First-principles data

Formula; Space group; Method; Result
TaIrRhZn; I-4m2; PET-OMat-S (machine-learned potential); "Voigt–Reuss–Hill shear modulus 86.18 GPa; aggregate Young's modulus Y (VRH) 229.7 GPa; C11 297.8 GPa; C12 171.9 GPa; C13 205.0 GPa; C33 306.9 GPa"
MgZn2S3; P3m1; PET-OMAD-S (machine-learned potential); "Voigt–Reuss–Hill shear modulus 25.90 GPa; aggregate Young's modulus Y (VRH) 68.92 GPa; C11 110.8 GPa; C12 49.28 GPa; C13 42.26 GPa; C33 121.5 GPa"
copper aluminum diselenide; P42/m; DFT (r2SCAN); "Voigt–Reuss–Hill shear modulus 6.94 GPa; aggregate Young's modulus Y (VRH) 17.74 GPa; C11 19.66 GPa; C12 8.21 GPa; C13 4.66 GPa"
WP; P-6m2; PET-OMAD-S (machine-learned potential); "Voigt–Reuss–Hill shear modulus 124.5 GPa; aggregate Young's modulus Y (VRH) 319.2 GPa; C11 331.1 GPa; C12 138.6 GPa; C13 217.5 GPa; C33 481.9 GPa"
Li3Y6Al2In; Immm; PET-OMat-S (machine-learned potential); "Voigt–Reuss–Hill shear modulus 29.74 GPa; aggregate Young's modulus Y (VRH) 73.64 GPa; isotropic Poisson ratio (VRH) 0.238; longitudinal acoustic velocity (polycrystalline average) 4.635 km/s; speed of sound (shear waves, polycrystal) 2.718 km/s; elastic-constant Debye temperature TD 307.4 K"
Cs2Zn2AsSb; P-6m2; GAM; "Voigt–Reuss–Hill shear modulus 13.32 GPa; aggregate Young's modulus Y (VRH) 32.79 GPa; C11 48.97 GPa; C12 15.99 GPa; C13 6.08 GPa; C33 34.11 GPa"
Lu2Sc2S4Br3Cl; Fmm2; PET-OMAD-S+D3(BJ) (machine-learned potential); "Voigt–Reuss–Hill shear modulus 18.68 GPa; aggregate Young's modulus Y (VRH) 46.50 GPa; Γ-point frequency of the computational cell's topmost phonon branch 331.5 1/cm; energy relative to the composition-weighted average of LuScS2Br2 and LuScS2Cl2 in their Pmm2 forms 1.254 meV/atom; isotropic Poisson ratio (VRH) 0.245"
BaCaZnAu2; I-4m2; PET-OMAD-S (machine-learned potential); "Voigt–Reuss–Hill shear modulus 12.39 GPa; aggregate Young's modulus Y (VRH) 34.22 GPa; C11 58.14 GPa; C12 47.28 GPa; C13 36.81 GPa; C33 72.94 GPa"
CdZn5S4Se2; P3m1; MACE-MPA-0+D3(BJ) (machine-learned potential); "Voigt–Reuss–Hill shear modulus 24.68 GPa; aggregate Young's modulus Y (VRH) 66.08 GPa; C11 101.5 GPa; C12 53.78 GPa; C13 43.95 GPa; C33 131.3 GPa"
LaInF6; Fm-3m; SevenNet-l3i5 (machine-learned potential); "Voigt–Reuss–Hill shear modulus 22.27 GPa; aggregate Young's modulus Y (VRH) 60.08 GPa; C11 168.5 GPa; C12 15.11 GPa; C44 6.36 GPa; isotropic Poisson ratio (VRH) 0.349"
BaNiF6; R-3; DFT (r2SCAN); "Voigt–Reuss–Hill shear modulus 20.66 GPa; aggregate Young's modulus Y (VRH) 53.83 GPa; C11 86.73 GPa; C12 29.51 GPa; C13 22.55 GPa"
Zr2Cu4SiGe3; Amm2; MACE-MPA-0 (machine-learned potential); "Voigt–Reuss–Hill shear modulus 52.71 GPa; aggregate Young's modulus Y (VRH) 139.8 GPa; Γ-point frequency of the computational cell's topmost phonon branch 424.4 1/cm; energy relative to the composition-weighted average of ZrCu2Si2 and ZrCu2Ge2 in their I4/mmm forms -2.426 meV/atom; isotropic Poisson ratio (VRH) 0.327; longitudinal acoustic velocity (polycrystalline average) 5.254 km/s"
Ti4PSb3; Cmmm; PET-OMat-S (machine-learned potential); "Voigt–Reuss–Hill shear modulus 42.18 GPa; aggregate Young's modulus Y (VRH) 110.2 GPa; isotropic Poisson ratio (VRH) 0.306; longitudinal acoustic velocity (polycrystalline average) 5.008 km/s; speed of sound (shear waves, polycrystal) 2.647 km/s; elastic-constant Debye temperature TD 323.1 K"
Li3Hg2In3Te8; P-4; SevenNet-l3i5 (machine-learned potential); "Voigt–Reuss–Hill shear modulus 11.27 GPa; aggregate Young's modulus Y (VRH) 29.52 GPa; C11 34.61 GPa; C12 20.69 GPa; C13 21.37 GPa; C33 36.68 GPa"
Sb4TeSe5; Cm; PET-MAD-S 1.6+D3(BJ) (machine-learned potential); "Voigt–Reuss–Hill shear modulus 20.94 GPa; aggregate Young's modulus Y (VRH) 52.59 GPa; isotropic Poisson ratio (VRH) 0.255; longitudinal acoustic velocity (polycrystalline average) 3.268 km/s; speed of sound (shear waves, polycrystal) 1.873 km/s; elastic-constant Debye temperature TD 203.8 K"
ZrTiRh; P4/nmm; PET-OMat-S (machine-learned potential); "Voigt–Reuss–Hill shear modulus 50.02 GPa; aggregate Young's modulus Y (VRH) 134.3 GPa; C11 200.8 GPa; C12 110.9 GPa; C13 118.1 GPa; C33 181.5 GPa"